Simulation summary

Task: estimate the HSE06 result for an O vacancy near the interface of monoclinic HfO2(001) on amorphous SiO2 (3.5 Å into the amorphous SiO2 from interface 2, at a site bonded to 2 Si) (remark: one site in one model; a metastable level; includes a wider rearrangement of the stack; this method missed its lab check).
Answer: transition level above valence band of monoclinic HfO2 (+2/+1) 2.91 eV, transition level below conduction band of monoclinic HfO2 (+2/+1) 2.77 eV, transition level above valence band of amorphous SiO2 (+2/+1) 3.52 eV and transition level below conduction band of amorphous SiO2 (+2/+1) 3.96 eV